First-principles data

formula & symmetry & system & theory & remark & result \\
\hline
reaction Ru(MeCp)2* + O* → Ru(cyclo[C(CH2)CHCHCHCH])(MeCp)* + OH* on Ru(0001) precovered with 7.5 O per nm² & - & periodic surface cell of 1.59 square nanometres & harmonic transition-state theory on rev-vdW-DF2 & this method missed its lab check on clean surfaces' barriers; may be too fast, as any rise to the separated fragments isn't counted & log10 of the forward rate constant in site⁻¹ s⁻¹ at 200 °C and unit coverages -3.4; log10 of the forward rate constant in site⁻¹ s⁻¹ at 300 °C and unit coverages -0.4; log10 of the forward rate constant in site⁻¹ s⁻¹ at 400 °C and unit coverages 1.6 \\
Si & - & In$_\text{Si}$-Ni$_\text{i}$, net magnetization 1 μB (q = 0), 0 μB (q = -1), metastable geometry for q = -1 & DD-r2SCAN & such values missed their lab check & vertical luminescence energy for conduction-band electron capture, initial defect charge 0 0.35 eV; vertical photoionization energy for electron emission from charge state -1 0.52 eV; E$_{em}$ for hole capture at q = -1 (vertical, if radiative) 0.63 eV; E$_{abs}$ for hole photoemission to the valence band from q = 0 (vertical) 0.80 eV \\
sublimation Cd2(C12H28NP2Se2)2(Me)2(s) → Cd2(C12H28NP2Se2)2(Me)2(g) (C12H28NP2Se2 has SMILES CC(C)P(=[Se])(N=P([Se-])(C(C)C)C(C)C)C(C)C) & - & molecular solid, space group: P$\bar{1}$, formula units per primitive cell: 1 & r2SCAN-D4//rev-vdW-DF2 & the same calculation in rev-vdW-DF2 missed its lab check on differences between like compounds & vibrationless sublimation energy Δ$_{sub}$E at 0 K 215.0 kJ/mol; ΔH$_{subl}$ at T = 298 K 212.0 kJ/mol; static sublimation energy (D4 dispersion term only) 144.4 kJ/mol \\
amorphous indium zinc oxide with an atomic In:Zn ratio of 5:1 & - & O atom (bonded to 3 In; 3.48 Å from the defect) at interstitial H (charge +1; as a hydroxyl; nearest metals Zn at 2.4 Å, In at 2.7 Å, In at 2.8 Å, In at 3.0 Å and In at 3.5 Å) & LAK on r2SCAN geometries & such values missed their lab check; a learned potential made the glass & C_Q (e²qQ/h) of ¹⁷O 3.11 MHz \\
hydroxylated hexagonal La$_{2}$O$_{3}$(0001) with a surface OH concentration of 10.0 × 10¹⁴ cm⁻² & - & surface O atom (bonded to 2 H and 2 La; donating 2 H bonds to O; 0.3 Å above the adsorbate-free surface's top heavy atom) beside reacted HBr (split into Br (on La) and H (on O)), surface concentration Γ = 0.83 nm⁻² & HSE06 ΔSCF on r2SCAN+rVV10 geometries & its lab check passed, but had no case like this; one of several forms of this termination; the surface is metastable, as it has a lower form; the substrate's O line converged slowly; other products may be lower; a little less sure, as it converged slowly & oxygen 1s core-electron binding energy shift (ΔCEBE) from the same level in the substrate 4.19 eV \\
α-Al$_{2}$O$_{3}$ & R$\bar{3}$c & La$_\text{Al}$-Mg$_\text{Al}$, charge 0, spin 1/2, about C1 symmetry, nucleus: La with 10 O at 2.14 to 3.01 Å, part of the defect, 4.1 Å from the atom with the most spin & DD-PBE0 on HSE06 geometries & the isotropic part lacks core polarization & A$_{iso}$(¹³⁹La) 75.1 MHz; ¹³⁹La dipolar hyperfine term A$_{dip}$ (A∥ = A$_{iso}$ + 2A_dip) 50.2 MHz \\
pristine Pd(111) & - & ordered monolayer of the amine C6H7N (R-NH2 → RNH2*, R = phenyl) & BEEF-vdW on rev-vdW-DF2 geometries & this kind of calculation missed its lab check; r2SCAN+rVV10's magnetism here may be an artefact; at one density or more, not every molecule is bonded to the surface; at one density or more, without spin, though the layer may be magnetic & surface coverage that minimizes the energy per molecule (out of 3.81, 4.36 and 5.09) 4.36 molecules/nm² \\
bare Pnma-NiSi(010) (shortest cell edge along b) & - & surface Ni atom (bonded to H and 4 Si, and to Si of the adsorbate; 0.2 Å above the adsorbate-free surface's top heavy atom) beside intact adsorbed SiH3(NEt2), surface concentration Γ = 0.89 nm⁻² & RPBE ΔSCF on r2SCAN+rVV10 geometries & its lab check passed, but had no case like this; the thin slab distorts; the surface is metastable, as it has a lower form & nickel 2p3/2 core-electron binding energy shift (ΔCEBE) from the same level in the substrate 0.02 eV \\